BaHI (P4/nmm) was studied in r²SCAN+rVV10, where its effective hole mass parallel to the ab plane equals 1.1 m₀ and its c-axis hole effective mass equals 0.55 m₀.

Ca2AsBr (C2/c) was studied in r²SCAN+rVV10, where its m* of holes at 5° from the c-axis equals 0.46 m₀, its effective hole mass parallel to b equals 1.5 m₀ and its mh* (5° from a*) equals 2.0 m₀.

monoclinic Nb₂O₅ (P2₁/m) was studied in r²SCAN+rVV10, where its mh* (23° from a*) equals 2.9 m₀, its effective hole mass parallel to b equals 3.3 m₀ and its m* of holes at 23° from the c-axis equals 5.0 m₀.

rhombohedral Si₃H (R-3m) was studied in r²SCAN+rVV10, where its effective hole mass parallel to the ab plane equals 0.34 m₀.

Within r2SCAN, atacamite (Cu₂(OH)₃Cl) is found to have an effective hole mass parallel to b of 5.2 m₀, a c-axis hole effective mass of 5.3 m₀ and a hole effective mass along the a axis of 34 m₀.

Within r²SCAN+rVV10, hexagonal BN is found to have an effective hole mass parallel to the ab plane of 0.90 m₀ and a c-axis hole effective mass of 12 m₀.

Within r2SCAN, LiMg2ReN4 (Pmn21) is found to have a c-axis hole effective mass of 2.0 m₀, a hole effective mass along the a axis of 3.6 m₀ and an effective hole mass parallel to b of 4.8 m₀.

Within r²SCAN+rVV10, triclinic C₃H₁₄FGe₂InN₂O₇ (P-1) is found to have a valence-band hole effective mass at an angle of 11° to a of 14 m₀ and a m* of holes at 7° from the c-axis of 16 m₀.